DFT results

| crystal | space group | system | method | resistivity from phonons at 300 K (in the basal plane) [μΩ cm] | resistivity from phonons at 300 K (along c) [μΩ cm] | electron-phonon coupling constant λ | electrons' mean free path at 300 K [nm] |
|---|---|---|---|---|---|---|---|
| strontium silver tin silicide SrAg2SnSi | I4mm, tetragonal | in the unit cell of SrMg2SnSi | DFT (PBEsol) | 23.09 | 13.73 | 0.393 | 9.222 |
| V3AuCu intermetallic | I4mm, tetragonal | - | DFT (r2SCAN) | 45.32 | 72.89 | 0.624 | 2.467 |